BaO$_{9}$Sn$_{3}$Sr$_{2}$ [P$\bar{3}$m1] by MACE-MPA-0 (machine-learned potential) → formation energy -2.34 eV/atom
MnPtSb [F-43m] by PBE → formation energy -0.37 eV/atom
CdGeSeTe [P$\bar{6}$m2] by rev-vdW-DF2 → formation energy -0.08 eV/atom
Li$_{6}$MgZn [P4/mmm] by LDA (remark: doubtful: it includes the strain energy of another functional's geometry) → formation energy -0.05 eV/atom